DFT results

According to HSE06 (relaxed in HSE06), an interstitial N$_{2}$ molecule in amorphous In-Ga-Zn oxide (In:Ga:Zn = 2:2:1) (remark: a learned potential made the glass; not checked against measurements; a lower hop is often missed; one hop doesn't show how mobile it is; the sites that gave a value needn't be typical) has a standard deviation over sites beside voids of the lowest single-hop barrier (charge 0, N2 moves to another place) of 0.54 eV.
At the HISS level, interstitial O$_{2}$ in amorphous Ga-Zn-O (Ga:Zn = 1:1) (remark: a learned potential made the glass; not checked against measurements; it may sooner change its charge at most sites; a lower hop is often missed; one hop doesn't show how mobile it is) shows a standard deviation over sites beside voids of the lowest single-hop barrier (charge 0, O2 moves to another place) of 0.59 eV.
At the HISS level, an interstitial H2 molecule in amorphous In-Ga oxide (In:Ga = 1:2) (remark: a learned potential made the glass; not checked against measurements) shows a standard deviation over sites beside voids of the lowest single-hop barrier (charge 0, H2 moves to another place) of 0.50 eV.